DFT results

transition-state theory on rev-vdW-DF2//r2SCAN+rVV10 run on clean Co(0001), reaction MoCl5 → MoCl5* (between the inhibitors) at a full inhibitor layer of butanal (bound by butanal → C4H7O* + ½ H2; 6.1 per nm²), less one molecule per cell,, 1.47 nm² periodic slab, gas held at 10 Pa (remark: not checked against measurements; from a constrained structure, not a true saddle; the inhibitors move aside, over an unknown barrier; the reference layer relaxed to a lower form; the top may be a constrained point on the way into the layer; with estimated vibrations) finished: log10(k_rev/s⁻¹) at 400 °C = 9.6